Crystal	Symmetry	Case	Functional	Remark	Result	measured
CoPt₃Si₄	Pm	-	revTPSS	-	density of states within about 0.4 eV of the Fermi energy 0.258 states/eV per atom	-
Pb₂Sn₂SeS₅	-	ultrathin sheet	DFT (PBE)	doubtful	ionization energy 6.45 eV	-
Sb₂Te₃	R3̄m	neutral Sb antisite on the Te site (SbTe) (3-fold site), 35-atom cell	rev-vdW-DF2	-	calculated energy gap between occupied and unoccupied states 0.000 eV	-
Hf₂TiN₃ (001)	I4/mmm	6.7 Å film	DFT (PBEsol)	-	density of states within about 0.2 eV of the Fermi energy 0.382 states/eV per atom	-
MgCoTi2O6	R3	-	PET-OMat-S (machine-learned potential)	-	bulk modulus K 164 GPa	-
GaAl₆PAs₆	P1	neutral P antisite on the As site (PAs) (site 6 of 6), 28-atom cell, from the pure elements	WC	doubtful: it includes the strain energy of another functional's geometry	energy of formation -0.20 eV	-
β-NbNO (001)	-	7.6 Å film	DFT (PBEsol)	-	surface energy γ 1.61 J m⁻²	-
TiMoN₂ (112̄0)	P6̄m2	8.6 Å film	DFT (PBE)	-	average nearest-neighbor distance ⟨d_NN⟩ 2.077 Å; film thickness (nucleus to nucleus) 7.089 Å; shortest nearest-neighbor distance 1.979 Å	-
NbV3Se8	C2/m	-	DFT (PBEsol)	-	ΔE_f -0.65 eV atom⁻¹	-
Hf₃TaNb₂C₆	P3̄m1	neutral Hf vacancy (VHf) (site 2 of 2), 36-atom cell, from the pure elements	DFT (PBE)	-	energy of formation 6.60 eV	-
CoAuSe₄ (010)	P2₁/c	6.0 Å film	DFT (PBE)	doubtful	density of states within about 0.2 eV of the Fermi energy 0.522 states/eV per atom	-
GeSi₃ (100)	Pmn2₁	7.8 Å film, hydrogen-capped	HSE06@PBE	-	calculated min. direct gap 2.729 eV	-
Hf3Ge3N8	R3	S substituting for N (next to 3 Ge), 1 in 16	PET-OMat-S (machine-learned potential)	-	substitutional energy -0.36 eV	-
In₄AsP₃	Amm2	-	DFT (PBE)	-	volume 27.2 Å³/atom	-
B2 FeRh	Pm-3m	(110) surface, 10.6 Å film	DFT (PBE)	-	WF 4.77 eV	-
Hf3ZrO8	I-42m	neutral O vacancy (10-fold site), 24-atom cell	DFT (PBEsol)	-	average outward movement of the atoms coordinating the defect site -0.049 Å; maximum displacement of a host atom from its unrelaxed position 0.145 Å	-
chalcopyrite CuAlTe₂ (110)	-	8.5 Å film	WC	-	calculated min. direct gap 1.107 eV	bulk CuAlTe2 (I-42d): band gap = 2.06 eV (approximate)
Ti₅Ga₄	P6₃/mcm	Ge at the Ga position (GeGa) (9-fold site), 1 in 16	r2SCAN meta-GGA	-	substitutional energy -0.65 eV	-
body-centered cubic Mo (111)	-	8.1 Å film	DFT (PBEsol)	-	density of states within about 0.2 eV of the Fermi energy 0.718 states/eV per atom	-
SrZn₂N₂ (112̄0)	P3̄m1	3.6 Å film	PET-MAD-S 1.6 (machine-learned potential)	-	surface energy γ 1.06 J m⁻²	-
PbCdSnTe₃	P3m1	neutral Te vacancy (VTe) (next to 3 Pb and 3 Sn), 24-atom cell	DFT (PBEsol)	-	density of states within about 0.4 eV of the Fermi energy 0.298 states/eV per atom	-
ScAlN₂	P3m1	O at the N position (ON) (next to 3 Al and 1 Sc), 1 in 18	DFT (PBEsol)	doubtful	M_tot per cell 0.480 Bohr magnetons; largest local spin magnetic moment μ_spin 0.040 Bohr magnetons	-
WMoAs₂I₂	Pm	-	DFT-LDA	-	density of states within about 0.4 eV of the Fermi energy 0.435 states/eV per atom	-
FeCl₂	R3̄m	ultrathin sheet, 3 layers	DFT-LDA	-	magnetization M 1.33 μB/atom	-
In₂GaAl₂P₅ (010)	Cm	6.0 Å film	HSE06@PBE	-	calculated VBM–CBM gap 1.25 eV	-
HfSnO₄	Cmmm	-	PET-OMat-S (machine-learned potential)	-	volume 12.7 Å³/atom	-
NaTh₃ (111)	Pm3̄m	11.4 Å film	r2SCAN+SOC	-	WF 3.41 eV	-
KBiS₂ (112̄0)	R3̄m	12.3 Å film	r2SCAN meta-GGA	-	surface energy γ 0.35 J m⁻²	-
LaY₃Al₄O₁₂	Im3̄m	-	DFT (PBEsol)	-	hole conductivity effective mass (directional harmonic mean) 0.765 m_e	-
In₂PBr	Pmn2₁	-	PET-OMat-S+D3(BJ) (machine-learned potential)	without LO-TO splitting	top zone-centre optical mode 276 cm-1	-
monoclinic Ag₂Te (010)	-	8.8 Å film	DFT (PBEsol)	-	average nearest-neighbor distance ⟨d_NN⟩ 2.724 Å; film thickness (nucleus to nucleus) 7.930 Å; shortest nearest-neighbor distance 2.691 Å	-
Lu₂Si₂O₇ (110)	C2/m	10.7 Å film	DFT (PBE)	-	surface energy γ 0.94 J m⁻²	-